{"formula": "monoclinic Hf2Co4Ga3 intermetallic", "sg": "C2/m", "case": "(0 1 0) surface plane, 8.6 Å film", "xc": "hybrid DFT (HSE06)", "remark": "doubtful", "work function [eV]": 4.24}